According to HSE06-D3(BJ)//r2SCAN+rVV10, the etch step CH2F2(g) → CH2F (on 1 Al and 1 O) + F (on 1 Al) (CH2F2 breaking its C-F bond) on clean α-Al₂O₃(11̄02) surface (1.22 nm² surface cell) has a calculated gap of the thin slab with its surface states (before the step) of 5.74 eV, a highest occupied level of the slab (before the step, relative to vacuum) of -7.38 eV, a lowest unoccupied level of the slab (before the step, relative to vacuum) of -1.64 eV, a calculated gap of the thin slab with its surface states (at the transition state) of 4.22 eV and a calculated gap of the thin slab with its surface states (with the products adsorbed) of 5.72 eV.
According to r2SCAN+rVV10, the etch step (*O)2SiF2 + HF(g) + H2O(g) → (*O)SiF3 + *OH + H2O(g) (HF breaking the Si-O back bond, with H2O as the proton's relay) on fluorine-terminated (0001) surface of α-quartz SiO₂ (9.7 F atoms per nm²) (1.44 nm² surface cell) (remark: one edge is a state of the slab's back; the saddle may be that of another motion) has a calculated gap of the thin slab with its surface states (at the transition state) of 6.48 eV.
According to HSE06-D3(BJ)//r2SCAN+rVV10, the etch step (*Ge)(*Si)(*SiH)GeH + HCl(g) → (*Si)(*SiH)GeHCl + *GeH (HCl breaking the Ge-Ge back bond) on hydrogen-passivated Si₀.₅Ge₀.₅(100)-2×1 surface with a single H bonded to every dimer atom (at the reacting Ge, whose initial neighbours H, Si, Si and Ge sit at 1.54, 2.40, 2.46 and 2.44 Å, with cleavage of the 2.44 Å bond, lateral cell area 1.22 nm²) (remark: its k-points omit Γ, so the gap may be too wide; one random arrangement of the alloy) has a calculated gap of the thin slab with its surface states (before the step) of 2.07 eV, a highest occupied level of the slab (before the step, relative to vacuum) of -5.26 eV, a lowest unoccupied level of the slab (before the step, relative to vacuum) of -3.19 eV, a calculated gap of the thin slab with its surface states (after the step, with any gaseous product gone) of 2.17 eV, a highest occupied level of the slab (after the step, with any gaseous product gone, relative to vacuum) of -5.60 eV and a lowest unoccupied level of the slab (after the step, with any gaseous product gone, relative to vacuum) of -3.43 eV.
At the HSE06-D3(BJ)//r2SCAN+rVV10 level, the etch step (*Ge)GeF3 + HF(g) → *GeH + GeF4(g) (HF breaking the last Ge-Ge back bond; once the site has reacted with 2 F2) on slab of Ge(110) whose top-layer atoms are each capped with one F (1.36 nm² surface cell) (remark: its k-points omit Γ, so the gap may be too wide) shows a calculated gap of the thin slab with its surface states (before the step) of 2.37 eV, a highest occupied level of the slab (before the step, relative to vacuum) of -7.99 eV, a lowest unoccupied level of the slab (before the step, relative to vacuum) of -5.62 eV and a calculated gap of the thin slab with its surface states (at the transition state) of 2.32 eV.
At the HSE06-D3(BJ)//r2SCAN+rVV10 level, the reaction SiH4(g) + Cl* → SiH3* + HCl(g) (exchange with a surface group; the two bonds swap partners) at a surface Si atom on Si(111):Cl (1.15 nm² supercell) (remark: its k-points omit Γ, so the gap may be too wide) shows a calculated gap of the thin slab with its surface states (before the step) of 1.61 eV, a highest occupied level of the slab (before the step, relative to vacuum) of -6.34 eV, a lowest unoccupied level of the slab (before the step, relative to vacuum) of -4.73 eV, a calculated gap of the thin slab with its surface states (at the transition state) of 1.61 eV, a calculated gap of the thin slab with its surface states (after the step, with any gaseous product gone) of 1.63 eV and a highest occupied level of the slab (after the step, with any gaseous product gone, relative to vacuum) of -6.16 eV.
At the HSE06-D3(BJ)//r2SCAN+rVV10 level, the reaction N-H* + Al2Me6 → N-Al2Me5* + CH4 (first ligand exchange) on β-Si3N4(0001) with 6.0 NH2 and 6.0 NH per nm² (1.50 nm² cell) shows a calculated gap of the thin slab with its surface states (before the step) of 4.14 eV, a highest occupied level of the slab (before the step, relative to vacuum) of -4.87 eV, a lowest unoccupied level of the slab (before the step, relative to vacuum) of -0.73 eV, a calculated gap of the thin slab with its surface states (after the step, with any gaseous product gone) of 4.13 eV, a highest occupied level of the slab (after the step, with any gaseous product gone, relative to vacuum) of -5.28 eV and a lowest unoccupied level of the slab (after the step, with any gaseous product gone, relative to vacuum) of -1.15 eV.